First-principles data

According to r²SCAN molecular dynamics, the recoil ejection of Cl from the surface of H/Si(111) (initially one H atop each surface Si) with 2.6 × 10¹⁴ cm⁻² of added HCl (outermost Cl atom with 1 Cl-Si bond to the surface, 3.997 eV recoil along the outward surface normal, 1.15 nm² cell, 0 K, single trajectory) has a surface-normal KE of Cl (t = 12.9 fs) of 3.43 eV, a surface-normal KE of Cl (t = 23.67 fs) of 2.55 eV, a surface-normal KE of Cl (t = 39.07 fs) of 1.37 eV, a surface-normal KE of Cl (t = 65.47 fs) of 0.32 eV, a surface-normal KE of Cl (t = 98.47 fs) of 0.29 eV and a surface-normal KE of Cl (t = 212.87 fs) of 0.15 eV.